Calculated properties

atomic N adsorbed on bare TiN(100), coverage 0.86 per nm² by RPBE (remark: a bond of the surface opens) => length of the shortest adsorbate-to-surface N-Ti bond 2.17 Å